Calculated properties

Q: What does r2SCAN+rVV10 give for trigonal InSeCl (space group P3m1)?
A: The cell volume per atom is 30 Å³/atom.